First-principles data

crystal & symmetry & case & method & result \\
\hline
Ag5Au2 & I4/mmm & -2% biaxial strain in the (100) plane & HSE06 & half-trace of the in-plane stress tensor (compression negative) -4.099 GPa \\
NbPd3Ta & P4mm & at the lattice parameters of TaNbNi3 & OFR2 & electronic DOS in a window of about ±0.2 eV centered on the Fermi energy 0.635 states/eV per atom \\
CdI2-type NiO2 & - & initial space group C2/m & HSE06 & theoretical E_g^dir 2.529 eV \\
ordered Cu3Si0.5Ge0.5 & Pmm2 & -3% uniaxial strain parallel to [100] & WC & electronic DOS in a window of about ±0.2 eV centered on the Fermi energy 0.274 states/eV per atom \\
FeMn & Pm-3m & - & PBEsol & atomic volume 10.7 Å³/atom \\
C7H11NO4 & P21 & - & DD-r²SCANH & theoretical bandgap energy 8.63 eV \\
ordered K0.25Li0.75HSe & P2 & - & r2SCAN & theoretical E_g^dir 3.116 eV \\
ordered LiTaSe0.5Te1.5 & P3m1 & 4 GPa & r²SCAN0 & theoretical bandgap energy 1.68 eV \\